DFT results

[PBEsol] In3GaP4 [Amm2]: elastic Debye temperature θ_D = 318.4 K
[SevenNet-0 (machine-learned potential)] monoclinic Li2SeO4 [P21/c]: elastic Debye temperature θ_D = 323.9 K
[r2SCAN] rhombohedral InAl2GaO6 [R3]: elastic Debye temperature θ_D = 699.4 K
[PET-MAD-S 1.6 (machine-learned potential)] orthorhombic ordered InP0.4Sb0.6 [Imm2]: elastic Debye temperature θ_D = 222.3 K